Computed values

r2SCAN+U predicts that quadruple perovskite SrCu3Sn4O12 has a calculated minimum direct energy gap of 2.14 eV.

HSE06 predicts that Sr2Fe3O3Se2 (Pbam, no. 55) has a calculated minimum direct energy gap of 3.22 eV.

HSE06 gives Ba2Ca(BO3)2 (C2/m, no. 12) a calculated minimum direct energy gap of 5.90 eV and a calculated fundamental gap including spin–orbit effects of 5.90 eV.

PBEsol gives Pb3GeO5 (P21, no. 4) a calculated minimum direct energy gap of 2.26 eV.

HSE06 predicts that Li3La7Fe2O16 (Cm, no. 8) has a calculated minimum direct energy gap of 3.37 eV and a calculated fundamental gap including spin–orbit effects of 3.31 eV.

HSE06 predicts that Li2CaGeO4 (I-42m, no. 121) has a calculated minimum direct energy gap of 6.23 eV, a calculated fundamental gap including spin–orbit effects of 6.21 eV, a density ρ of 3.63 g/cm3 and a decomposition energy ΔEd (compound minus competing phases) of -4 meV per atom.

HSE06 predicts that KNd2NbO6 (C2/m) (remark: 4f levels left out) has a calculated minimum direct energy gap of 5.26 eV and a calculated fundamental gap including spin–orbit effects of 5.13 eV.

r2SCAN+U predicts that LaMnInO5 (Pbam, no. 55) has a calculated minimum direct energy gap of 2.03 eV.